Calculated properties

Pd2Al3 (P-3m1), suspended (11-20)-oriented film, 0.63 nm in thickness,, 3 atomic layers, 300 K, current along [1-100] by PBEsol on rescaled r²SCAN geometries (remark: not checked against measurements) -> Sharvin conductance per unit width 5.66 G₀/nm, specific ballistic conductance Gb/A 0.695 ×10¹⁵ S/m², ballistic conductance per unit area normalised by its bulk value 1.22, conductivity relative to bulk at the same constant relaxation time 0.831
adatom of Zr on free-standing monolayer ZrNCl (β) by DFT-HSE06 (remark: the same atoms are lower as another defect; such sites, shapes and spins missed their lab check) -> net spin magnetic moment (q = +2) 2 μ_B, net spin magnetic moment (q = +1) 1 μ_B
a-ZrO2/a-Al2O3 stack, O atom (bonded to 3 Zr at 2.02 to 2.25 Å; 4.0 Å from the defect's centre; 4.8 Å into the amorphous ZrO2 from the interface) at interstitial H (charge -1; 2.0 Å into the amorphous ZrO2 from the interface) in a stack by PBEsol ΔSCF on HSE06 geometries (remark: atoms' shifts narrowly missed their lab check; one small model of the interface) -> ΔBE (O 1s, same atom, with defect minus without) -0.33 eV, O 1s binding-energy shift excluding final-state screening, vs. the same atom with no defect -0.28 eV, screening part of the defect-induced O 1s core-level shift (same atom, with vs. without the defect) -0.05 eV
LaF3 (0001), ligand transfer F* + Al(CH3)3 → CH3* + AlF(CH3)2, which hands CH3 to a top La atom (originally bonded to 9 F; already with 2 CH3 in place of as many F), 1.33 nm² cell by transition-state theory on HSE06-D3(BJ)//r²SCAN+rVV10 (remark: r2SCAN+rVV10 missed its lab check on barriers; a higher saddle may lie on the way; the barrier may be largely the molecule's release from another site; the products lie above the transition state) -> log10 of the gas-surface reaction rate per open site in s⁻¹ at 1 Torr and 350 °C, gas phase as the initial state -3.1, base-10 logarithm of the forward rate constant in s⁻¹ at 150 °C, with the adsorbed state as the initial state -9.2, base-10 logarithm of the forward rate constant in s⁻¹ at 250 °C, with the adsorbed state as the initial state -5.1, base-10 logarithm of the forward rate constant in s⁻¹ at 350 °C, with the adsorbed state as the initial state -2.4
otherwise hydrogen-terminated diamond (111), reaction BH2* → BH* + H* (decomposition of an adsorbed fragment; the group's H moves to a surface C atom that is two bonds from its site) at two neighbouring top atoms (C-BH2 and bare C), 0.88 nm² cell by HSE06-D3(BJ)//r²SCAN+rVV10 with a CCSD(T) cluster correction (remark: not checked against measurements) -> energy change of the reaction 0.03 eV
interstitial Cl in amorphous In-Zn oxide (In:Zn = 1:5), charge -1, as a chloride ion, with Cl bonded to Zn at 2.44 Å, Zn at 2.57 Å, Zn at 2.76 Å, In at 2.76 Å by DFT-r2SCAN (remark: a learned potential made the glass) -> highest defect-mode frequency in the harmonic, fixed-host approximation 242 1/cm, net atomic charge of that Cl from Bader analysis -0.69 e
amorphous InGaO_x (In/Ga = 3/1), O atom (neighbours In at 2.10 Å (which has 4 O), In at 2.17 Å (4 O), In at 2.18 Å (6 O), In at 2.25 Å (7 O); 2.7 Å from the defect) at an O vacancy (charge 0; the missing O was bonded to 4 In; nearest metals In at 1.7 Å, In at 2.2 Å, In at 2.4 Å, In at 2.8 Å and In at 3.3 Å) by LAK on r²SCAN geometries (remark: such values missed their lab check; a learned potential made the glass; it may ionize in a larger cell) -> NQCC C_Q for ¹⁷O 1.16 MHz, quadrupolar asymmetry 0.60
alpha-quartz silicon(IV) oxide, C–P complex (CO–PSi), net spin 2 μB at charge +1 and 1 μB at charge 0 by DFT-HSE06 -> ΔQ (+1/0) 1.86 amu^½ Å, peak atomic displacement for the +1/0 charge-state pair 0.24 angstrom
bare β-Si3N4(10-10), recoil ejection of Si from the surface, kick along the outward normal to the Si atom, which has 3 Si-N bonds to the surface and lies 0.08 Å below the highest atom, 1.32 nm² cell at 0 K by PBEsol on r²SCAN geometries (remark: not checked against measurements) -> rigid dissociation energy for loss of neutral Si (no atoms relaxed) 13.89 eV
Al8SbAs7 (F-43m), Sn replacing Al (SnAl), an ordered alloy, on the 16e site with 4 As neighbours at a mean 2.48 Å, with the pure elements as reservoirs by rev-vdW-DF2 with HSE06 band edges (remark: not checked against measurements) -> formation energy with the Fermi level at midgap 1.17 eV, favored charge state for the Fermi level at the gap center 1 e
the reaction Ir(EtCp)(cod)* → Ir(cod)* + (EtCp)* on Ir(211) precovered with 5.5 H per nm², 1.82 nm² cell, cod: 1,5-cyclooctadiene by r²SCAN+rVV10//rev-vdW-DF2 (remark: the same calculation in rev-vdW-DF2 missed its lab check on clean surfaces' barriers; the barrier may be far too high, as the path may not begin at the reactant's lowest pose; the clean surface was searched harder than the layer; DFT didn't follow the whole path; it binds differently on the clean surface) -> coverage-induced shift of the transition-state energy from its clean-surface value, both relative to the gas phase 3.62 eV
Si–N bond cleavage by H3PO4 together with H3O⁺ in the silicon nitride cluster model Si(NH2)(OH)2-NH2 in aqueous solution, 3 further explicit waters, etchant at 1 mol/L, its parts already together, associative path by B3LYP-D4/C-PCM (remark: this method missed its lab check; ωB97M-V's Si-N barriers are far below those from measured etch rates) -> Gibbs free energy increase at 25 °C between the two points that define the ωB97M-V barrier 27.2 kJ/mol
O-vacancy diffusion along the (100) twin boundary in m-ZrO2, charge 0 by DFT-PBEsol (remark: the same calculation in r2SCAN missed its lab check; not relaxed in its magnetic state) -> energy barrier to migration along [001] 1.27 eV
uncovered, distorted (100) face of TaN in its cubic phase, O atom (bonded to C and Ti, and to Ta of the surface; one of 4 alike) of intact adsorbed Ti(OiPr)4, coverage 0.65 per nm² by r²SCAN ΔSCF on r²SCAN+rVV10 geometries (remark: not checked against measurements; the thin slab distorts; the surface is metastable, as it has a lower form; the slab is probably too thin, so it may be 0.4 eV off) -> initial-state part of the O 1s shift (relative to O bonded to C and Ti in gaseous Ti(OiPr)4, after adding the adsorbate-free surface's work function) 0.91 eV
OH-terminated m-HfO2(-111) (terminal OH: 2.3 nm⁻², bridging OH: 2.3 nm⁻²), C atom (in C9H23HfN3; bonded to 3 H and C; one of 3 alike) of the adsorbed product of the step O-Hf(NEtMe)3* + O → O-Hf(NEtMe)2(NMeCHMe)* + OH (earlier: Hf(NEtMe)4 binds at O-H and loses NEtMe as HNEtMe), coverage 0.76 per nm² by HSE06 ΔSCF on r²SCAN+rVV10 geometries (remark: its lab check passed, but had no case like this; the product may have lower forms) -> BE(C 1s) relative to E_vac of the surface prior to adsorption (single-line experimental calibration) 289.80 eV
HCOOH on the clean wurtzite ZnO(10-10) surface, coverage 0.75 per nm², reacted: split into CHO2 (on Zn) and H (on O), 1 O-H bond opened by ωB97M-V//r²SCAN+rVV10 (remark: other products may be lower) -> reactive adsorption energy from the gas (negative if exothermic) -2.42 eV